Computed values

1. orthorhombic ordered Ga0.25Al0.75N (Amm2), (001) biaxial strain, ε = -1%: DFT (r2SCAN) (remark: without LO-TO splitting) top optical phonon 749 cm-1
2. trigonal VSrAsO6 (P312): DFT (r2SCAN) mean electron mass 1.12 m_e